wurtzite CoO(0001) with 5.7 bridging OH per nm² (a model of cobalt's native oxide), reaction C2H3O2* + H2 → AcOH + H* at a full inhibitor layer of acetic acid (bound by AcOH + OH* → C2H3O2* + H2O; 5.7 per nm²), 1.40 nm² cell; r2SCAN+rVV10; length of the new H-Co bond in the product 1.75 Å